Calculated properties

Calculations on Y2Mn2O7 (Fd-3m) with HSE06 yield a Young's modulus E from the HSE06 hybrid functional of 316 GPa, a shear elastic modulus of 126.1 GPa and a bulk modulus K at the HSE06 level of 213 GPa.
With r²SCAN, we obtain for Na2NiH5 (P4/nmm) a ΔHf of -0.2 eV/atom.
Calculations on MoZr₃N₄ (Pm-3m, No. 221) with r²SCAN yield a theoretical band gap of 0.0 eV.
Calculations on AlZnGdGe₂ (P3m1, No. 156) with PBEsol (remark: the magnetic order is undecided) yield a maximum on-site magnetic moment of 6.91 μ_B, a magnetisation μ0M of 0.80 T, an absolute spin polarisation at the Fermi level of 44 % and an energy of the lowest non-ferromagnetic order relative to the ferromagnetic state of 4 meV per magnetic atom.
Calculations on Cd₄PtPd₁₅ (P4/mmm, No. 123) with r²SCAN (remark: the magnetic order is undecided) yield a net spin moment of 0.1 μB per atom.
Calculations on the (310) Sn₂Zn₂AsP₃ surface (C2, No. 5) with r²SCAN (remark: may be polar) yield an E_surf of 0.9 J/m^2.
Calculations on wolframite-type magnesium tungstate (P2/c, No. 13) (gap: HSE06, wavelength: 589, thickness: 500) with r²SCAN+U with independent particles and HSE06's gap, at 589 nm yield a real part of the refractive index at 589 nm (provided the direct gap exceeds the photon energy) of 2.14 and an optical birefringence at λ = 589 nm (provided ħω is below the direct bandgap) of 0.111.
Calculations on rhombohedral perovskite NiPrO₃ with r²SCAN yield a shear elastic modulus of 89 GPa and a Young modulus of 231 GPa.